Simulation summary

PBEsol ΔSCF on r²SCAN+rVV10 geometries run on clean (101̄0) surface of wurtzite ZnO, surface Zn atom (bonded to 3 O, and to F of the adsorbate; 1.0 Å below the adsorbate-free surface's top heavy atom; Zn-O 1.86 to 1.96 Å, Zn-adsorbate F 2.01 Å; one of 3 alike) beside the adsorbed product of the step WF5* → WF4* + F* (earlier: WF6 dissociates at its bond to F), coverage 0.75 × 10¹⁴ cm⁻² (remark: its lab check passed, but had no case like this; its calibration, in a metal, may not carry over; the product may have lower forms) finished: core-level Zn 2p3/2 binding energy (from the vacuum level of the adsorbate-free surface, calibrated to one measured line) = 1026.19 eV
HISS run on carbon interstitial (C_i) in the vicinity of the SiO₂–4H-SiC(112̄0) interface, 4.6 Å from interface 2 in the amorphous SiO₂ layer, with 1 O and 1 Si nearest neighbors at charge +2 versus 1 O and 2 Si at charge -2 (remark: one site in one model; includes a wider rearrangement of the stack; not converged with the cell's size; the same calculation in HSE06 missed its lab check) finished: transition level above valence band of 4H-SiC (0/-1) = 2.78 eV
r²SCAN with semicore states run on amorphous In-Ga oxide (In:Ga = 1:5), O atom (bonded to 1 In and 2 Ga at 1.89 to 2.18 Å), defect-free, quenched sample 4 (remark: such values missed their lab check; a learned potential made the glass) finished: quadrupole coupling C_Q of ¹⁷O = 5.09 MHz
RPBE on r²SCAN+rVV10 geometries run on wurtzite Zn₀.₆₇Mg₀.₃₃O(0001) film sandwiched between two Ta(110) electrodes under short-circuit boundary conditions, 8 layers of cations, ordered alloy, minority-cation zigzag chains, bcc Ta electrode at the film's in-plane lattice constant, monodomain (remark: not checked against measurements; an interface reacted; carriers spilled into the film in r2SCAN+rVV10, so barriers and fields reflect a pinned band edge, not the interface) finished: out-of-plane electric field in the film (negative if it opposes the polarization) = 0.4 MV/cm
rev-vdW-DF2//r²SCAN+rVV10 run on GaF₃(011̄2) surface with one added formula unit of GaF₃, ligand transfer F* + SiCl2(CH3)2 → Cl* + SiFCl(CH3)2, which hands Cl to the added Ga atom (originally bonded to 6 F), surface area of 2.01 nm² per cell (remark: not checked against measurements) finished: energy of the most strongly bound state found (relative to the separated reactants) = -1.84 eV
RPBE run on tantalum interfacial diffusion at the coincidence-lattice interface of Mo(110) against Si₃N₄(0001) in its β phase, surface cell ratio 15:2, misorientation 19.5°, ε1 = 3.6% and ε2 = 1.5% in Si₃N₄ (remark: the same calculation in r2SCAN missed its lab check; an idealized interface) finished: activation energy including any defect formation (along [-111]) = 3.69 eV, activation energy including any defect formation (along [1-12]) = 3.69 eV, activation energy in the easiest direction minus the bulk's = -0.33 eV, activation energy in the easiest direction minus the bulk's, plus the segregation energy = -0.69 eV
DD-r²SCAN run on β-silicon nitride, pair made of substitutional Al on the Si site and a Si-on-N antisite (Al(Si)–Si(N)), at the N site with 3 Si neighbors (average distance 1.73 Å), spin moment 1 μB in the +1 charge state and 0 μB in the 0 charge state (remark: one charge is never the lowest (negative U); the pair isn't bound at some charges; such values missed their lab check) finished: emission width at 0 K (electron capture at charge +1) = 0.62 eV, emission width at 0 K (hole capture at charge 0) = 0.55 eV
PBE0-D3(BJ)//ωB97X-D3(BJ) run on gaseous YCp2H, name: bis(cyclopentadienyl)hydridoyttrium (remark: not checked against measurements) finished: vertical ionization energy = 8.13 eV, adiabatic ionization energy (the cation is rearranged) = 6.78 eV, adiabatic electron affinity = 0.34 eV, anion vertical detachment energy = 0.43 eV